compound  space group  system  method  remark  formation energy [eV]
MgZnO2  Cmmm  neutral O vacancy (site 3 of 4), 24-atom cell, from the pure elements  r2SCAN  -  5.30
tetragonal TaRhCoZn  I-4m2, no. 119  neutral Ta vacancy, 32-atom cell, from the pure elements  PBEsol  -  3.47
tetragonal Sc3TaPt12  P4/mmm, no. 123  neutral O interstitial defect, 32-atom cell, from the pure elements  r2SCAN  -  1.00
Ba2PdAu6Si  R-3m  neutral Ba interstitial, 30-atom cell, from the pure elements  r2SCAN+D3(BJ)-ATM  -  0.16
trigonal In6PAs4Sb  P3m1, no. 156  neutral As vacancy (site 2 of 4), 36-atom cell, from the pure elements  GAM  doubtful: it includes the strain energy of another functional's geometry  1.73
tetragonal Y3VPd12  P4/mmm, no. 123  neutral Y vacancy (site 2 of 2), 32-atom cell, from the pure elements  BEEF-vdW  doubtful: it includes the strain energy of another functional's geometry  4.56
ZrIrRhIn  I-4m2  neutral Rh vacancy, 32-atom cell, from the pure elements  r2SCAN+D3(BJ)-ATM+SOC  doubtful: it includes the strain energy of another functional's geometry  1.74
monoclinic ZrFe10Si2  C2/m, no. 12  neutral Fe on the Si site, 26-atom cell, from the pure elements  HSE06  doubtful: it includes the strain energy of another functional's geometry  1.43
tetragonal Sr2CoPtN  P4/mmm, no. 123  neutral Sr vacancy, 30-atom cell, from the pure elements  AM05  doubtful: it includes the strain energy of another functional's geometry  3.94
Cu4CrSe4  I-42m  neutral Cu-on-Se antisite, 36-atom cell, from the pure elements  SevenNet-l3i5 (machine-learned potential)  -  2.41
tetragonal Ge7Si  P-4m2, no. 115  neutral Ge vacancy (site 3 of 4), 32-atom cell, Si-rich  PBEsol  doubtful  2.30
rhombohedral Mg2Au4AgAl  R-3m, no. 166  neutral Mg vacancy, 32-atom cell, from the pure elements  PBEsol  -  1.51